Calculated properties

(111) surface of copper, initially bare, with 1.5 bromine atoms added per square nanometer, recoil ejection of CuBr from the surface, kick along the outward normal to the group CuBr as a whole with ligands that it shared with its neighbours, which has 9 Cu-Cu and 2 Br-Cu bonds to the surface and whose Cu lies 2.02 Å below the highest atom, 0.66 nm² cell at 0 K, one trajectory after a recoil of 5.29 eV | r2SCAN molecular dynamics | maximum attractive force on the departing CuBr 1.80 eV/Å | outward normal displacement Δz of CuBr at the force maximum 1.48 Å | angle of departure from the surface normal as the recoiling CuBr comes clear 8 ° | E<sub>trans</sub>,∥(CuBr) on clearing the surface 0.00 eV | rotational and vibrational kinetic energy of CuBr on leaving the surface 0.44 eV | E<sub>k</sub>(slab) when the CuBr gets clear of the surface 0.17 eV